monoclinic In15 La1 Sb16 (Cm) by r²SCAN+rVV10 => net moment 0.00 μB/atom
monoclinic Al4 P6 S18 (C2) by HSE06+D3 => net moment 0.00 μB/atom
tetragonal Cu1 Te1 Tl1 (P4/nmm) by r²SCAN+rVV10 => net moment 0.00 μB/atom
monoclinic Cd15 O8 Re1 Te8 (C2) by DFT-r2SCAN (remark: the magnetic order is undecided) => net moment 0.06 μB/atom
tetragonal Ga4 Sb2 Sn1 Te1 (I$\bar{4}$) by DFT-HSE06 => net moment 0.00 μB/atom
Mg3WO6 (R3) by DFT-r2SCAN => net moment 0.00 μB/atom
Ti4TaC5 (I4/mmm) by DFT-r2SCAN => net moment 0.00 μB/atom
tetragonal La16 Pd15 Sb32 Ti1 (I$\bar{4}$2m) by r²SCAN+rVV10 => net moment 0.00 μB/atom
monoclinic ordered GeSe$_{0.2}$S$_{0.8}$ (C2/m) by r²SCAN+rVV10 => net moment 0.00 μB/atom
AgCO2 (P21/c) by DFT-r2SCAN => net moment 0.00 μB/atom
monoclinic C1 Ta1 V2 (Cm) by DFT-r2SCAN => net moment 0.00 μB/atom
Ca4Sb2Te (I-42d) by DFT-HSE06 => net moment 0.00 μB/atom